First-principles data

Within DFT-PBEsol, Si-site Be in Hf₅Si₃ (P6₃/mcm) (1 out of 12) is found to have a density of states within about 0.4 eV of the Fermi level of 0.481 states/eV per atom. Within DFT (LDA), the (10-10) surface of Ca2PbBr6 (P-31m) (18.9 Å film) is found to have an electron affinity of 3.20 eV. Mn₈N (Fm3̄m) was studied in DFT-PBEsol (remark: doubtful), where its formation energy equals -0.20 eV/atom. A neutral missing Pd atom in PdPtGe (P31m) (27-atom simulation cell, with respect to the elemental phases) was studied in PET-OMAD-S (machine-learned potential), where its formation energy equals 0.94 eV. Within DFT (r2SCAN), a VCo₈(110) slab (I4/mmm) (slab thickness = 20.9 Å) (remark: doubtful) is found to have a magnetic moment of 1.32 μB/atom. Within MS1, a neutral missing S atom (site 2 of 7) in In₂Sn₃S₇ (P2₁/m) (48-atom simulation cell, with respect to the elemental phases) (remark: doubtful: it includes the strain energy of another functional's geometry) is found to have a formation energy of 1.46 eV. A neutral Se vacancy (site 3 of 8) in Cd5Zn3Se8 (P3m1) (48-atom cell, from the pure elements) was studied in r2SCAN+SOC (remark: doubtful: it includes the strain energy of another functional's geometry), where its formation energy equals 3.30 eV. a Mg₃Pd(112̄0) slab (P6₃/mmc) (slab thickness = 6.9 Å) was studied in DFT (r2SCAN), where its work function equals 3.91 eV. Within DFT (r2SCAN), a LaTiIr₂Ga(100) slab (I4̄m2) (slab thickness = 6.1 Å) is found to have a work function of 3.75 eV. A neutral missing Cs atom (next to 6 H) in Cs₃H₂F (P3̄m1) (24-atom simulation cell, with respect to the elemental phases) was studied in DFT (LDA) (remark: doubtful: it includes the strain energy of another functional's geometry), where its formation energy equals 3.06 eV. Within HSE12, Bi₄Sb₂Se₄Te₅ (P1) is found to have a calculated widest gap near the Fermi level of 0.765 eV and a calculated gap between filled and empty levels of 0.765 eV. SrLaZn₂Si₂ (P3̄m1) was studied in DFT (r2SCAN), where its formation energy equals -0.62 eV/atom.